According to DFT (r2SCAN), trigonal Mg₆Rh₂Cu (space group P3̄m1) has an intraband plasma frequency of 5.42 eV, a Fermi-surface rms average of v_F of 6.23 ×10⁵ m/s, a resistivity–mean free path product (ρλ) of 11.4 ×10⁻¹⁶ Ω m², a lowest free-carrier plasma energy of 5.08 eV, a highest plasma frequency ω_p in any direction of 5.57 eV and a resistivity scaling figure of merit ρλ for the best axis of 11.0 ×10⁻¹⁶ Ω m².
According to DFT (r2SCAN), orthorhombic Nb₁₂Ga₃Si (space group Pmmm) has an absorption cross section per unit volume of a small sphere in water from 400 to 700 nm of 11 μm²/μm³ and an absorption cross section per unit volume of a small sphere in water from 700 to 1350 nm of 4.6 μm²/μm³.
According to DFT (r2SCAN), monoclinic Ca₂ZnSi₂ (space group C2/m) has a resistivity–mean free path product along the worst axis of 105 ×10⁻¹⁶ Ω m² and a spin polarization P of the electric current of 26 %.
At the DFT (r2SCAN) level, Zr2Pd4ZnAl (space group P-3m1) shows a shear modulus G of 48.1 GPa, a Young modulus of 131 GPa, a Poisson ratio of 0.36, a mass density of 8.55 g/cm3, an incompressibility K of 155 GPa and an elastic anisotropy (universal index) of 0.26.